{"formula": "BaZnF4", "sg": "Pnma, No. 62", "xc": "r²SCAN", "gap slope with pressure [meV/GPa]": 25.8, "computed gap slope with log volume [eV]": -1.41, "computed least direct gap slope with log volume [eV]": -1.11, "hydrostatic bulk modulus [GPa]": 54.9}